Calculated properties

compound & symmetry & case & method & result \\
\hline
ordered CaMg$_{0.5}$Cd$_{0.5}$NI & Cmm2, orthorhombic & - & PET-OMat-S (machine-learned potential) & ΔE$_f$ -0.7 eV atom⁻¹ \\
Fe$_6$PtAu & P4/mmm, tetragonal & - & PBEsol & a-axis lattice constant 3.698 angstrom; unit-cell edge length c 7.376 angstrom; ρ$_{calc}$ 11.97 g/cm³; mean NN distance 2.599 angstrom; d$_{min}$(Au–first shell) 2.615 angstrom; largest Au–ligand distance in the first coordination shell 2.629 angstrom \\
PbZnSeTe & Fmmm, orthorhombic & at 4 GPa & PBE & near-Fermi-level density of states (DOS, window half-width ≈ 0.2 eV) 0.423 states/eV per atom \\
TiMoTe$_4$ & P2$_1$/m, monoclinic & -1.5% biaxial strain parallel to (001) & PBE+D3(BJ) & largest Te–ligand distance in the first coordination shell 2.798 angstrom; (001) out-of-plane strain 1.668 % \\